PtIr3Ge2 (P-6m2) by PBEsol+SOC => density of electronic states g(E) within roughly 0.2 eV on either side of the Fermi level 0.449 states/eV per atom
vanadium digermanide (VGe2) (P6222), +3.6% biaxial strain in the (11-20) plane by optB88-vdW => density of electronic states g(E) within roughly 0.2 eV on either side of the Fermi level 0.700 states/eV per atom
BaRhIrSi2 (I-4m2) by HSE06 => density of electronic states g(E) within roughly 0.2 eV on either side of the Fermi level 0.170 states/eV per atom
barium cobalt platinum nitride (Ba2CoPtN) (P4/mmm), on the lattice of Ca2CoPtN by PBEsol => density of electronic states g(E) within roughly 0.2 eV on either side of the Fermi level 0.338 states/eV per atom, stiffness matrix element C11 339.7 GPa, stiffness matrix element C12 102.2 GPa, stiffness matrix element C13 124.0 GPa, stiffness matrix element C33 432.6 GPa, stiffness matrix element C44 41.85 GPa
molybdenum zinc carbide (Mo2ZnC) (R3m) by r2SCAN => density of electronic states g(E) within roughly 0.2 eV on either side of the Fermi level 0.556 states/eV per atom, average vF 4.147 10⁵ m/s
MoRu5Si4 (P4/mmm) by MS-B86bl => density of electronic states g(E) within roughly 0.2 eV on either side of the Fermi level 0.289 states/eV per atom
hafnium niobium oxide (HfNbO4) (I-4m2) by PBEsol => density of electronic states g(E) within roughly 0.2 eV on either side of the Fermi level 0.809 states/eV per atom
intermetallic HfRh5 (Cmmm) by PBEsol => density of electronic states g(E) within roughly 0.2 eV on either side of the Fermi level 1.124 states/eV per atom
Al4N2AsSb (Pmm2), +1% biaxial strain in the (100) plane by r2SCAN+SOC => density of electronic states g(E) within roughly 0.2 eV on either side of the Fermi level 0.183 states/eV per atom
V2PdAu (P4/mmm) by HSE06 => density of electronic states g(E) within roughly 0.2 eV on either side of the Fermi level 0.673 states/eV per atom, average vF 3.953 10⁵ m/s, GH 98.83 GPa, E_VRH 256.4 GPa, stiffness matrix element C11 287.2 GPa, stiffness matrix element C12 213.8 GPa
intermetallic Os3Al (Fm-3m) by optB88-vdW => density of electronic states g(E) within roughly 0.2 eV on either side of the Fermi level 1.048 states/eV per atom, average vF 2.552 10⁵ m/s
intermetallic MnFe3 (Pmmn) by PBEsol (remark: doubtful) => density of electronic states g(E) within roughly 0.2 eV on either side of the Fermi level 1.121 states/eV per atom, spin polarization around the Fermi energy -11.71 %
intermetallic Sc4RhAu2Ga (R-3m) by LDA => density of electronic states g(E) within roughly 0.2 eV on either side of the Fermi level 0.672 states/eV per atom
AlB2-type zirconium diboride (P6/mmm), -1% uniaxial strain along [1-100] by HSEsol => density of electronic states g(E) within roughly 0.2 eV on either side of the Fermi level 0.080 states/eV per atom, strain energy Es 1.908 meV atom⁻¹, σ (uniaxial, tension positive) -6.150 GPa
intermetallic Pt2AuSn4 (R-3m), +3% biaxial strain in the (0001) plane by r2SCAN => density of electronic states g(E) within roughly 0.2 eV on either side of the Fermi level 0.325 states/eV per atom, strain energy Es 22.03 meV atom⁻¹, average in-plane normal stress (+ tensile, − compressive) 5.052 GPa
TaMo2B2 (P4/mbm), +1.6% biaxial strain in the (001) plane by PBEsol => density of electronic states g(E) within roughly 0.2 eV on either side of the Fermi level 0.541 states/eV per atom, average in-plane normal stress (+ tensile, − compressive) 9.136 GPa
Ag5Pt2 (I4/mmm), on the lattice of Ag5Cu2 by r2SCAN+SOC => density of electronic states g(E) within roughly 0.2 eV on either side of the Fermi level 0.513 states/eV per atom
LaRu2GeSi (I4mm), +0.75% biaxial strain in the (001) plane by r2SCAN => density of electronic states g(E) within roughly 0.2 eV on either side of the Fermi level 0.409 states/eV per atom, strain energy Es 1.836 meV atom⁻¹, average in-plane normal stress (+ tensile, − compressive) 2.174 GPa
La2PdNiPb2 (P-6m2) by r2SCAN => density of electronic states g(E) within roughly 0.2 eV on either side of the Fermi level 0.713 states/eV per atom
Y3PdIn5 (P-62m), -0.75% uniaxial strain along [1-100] by r2SCAN+SOC => density of electronic states g(E) within roughly 0.2 eV on either side of the Fermi level 0.285 states/eV per atom, strain energy Es 0.413 meV atom⁻¹, σ (uniaxial, tension positive) -0.784 GPa
intermetallic Fe3Pt2 (P63/mmc) by rMS-RPBEl => density of electronic states g(E) within roughly 0.2 eV on either side of the Fermi level 0.992 states/eV per atom, spin polarization around the Fermi energy -66.63 %, maximum atom-resolved spin moment 3.255 Bohr magnetons
Mo3Co4Sn2 (P-3m1) by r2SCAN => density of electronic states g(E) within roughly 0.2 eV on either side of the Fermi level 0.555 states/eV per atom, spin polarization around the Fermi energy 23.20 %, maximum atom-resolved spin moment 1.624 Bohr magnetons
intermetallic Au3Cu2 (R-3m), on the lattice of Pt3Cu2 by r2SCAN => density of electronic states g(E) within roughly 0.2 eV on either side of the Fermi level 0.262 states/eV per atom
intermetallic Co7Pd (P-6m2) by LDA => density of electronic states g(E) within roughly 0.2 eV on either side of the Fermi level 0.853 states/eV per atom, spin polarization around the Fermi energy -61.85 %, maximum atom-resolved spin moment 1.611 Bohr magnetons